First-principles data

| compound | symmetry | system | method | remark | highest phonon wavenumber at q = 0 (without LO–TO splitting) [cm^-1] |
|---|---|---|---|---|---|
| Zn2Sb2O7 | C2/c | - | r2SCAN | without LO-TO splitting | 930 |
| Fe5Hf | F-43m | under uniaxial strain of +3.6% in the [110] direction | r2SCAN | without LO-TO splitting | 398 |